DFT results

formula	space group	case	functional	average distance from Ca to its 8 nearest neighbors [Å]
barium calcium magnesium antimonide BaCaMg₄Sb₄	Cmmm, orthorhombic	1/1 SL	r2SCAN	3.695
strontium calcium molybdenum oxide SrCaMo₂O₈	P1̄, triclinic	2/2 SL	r2SCAN	2.498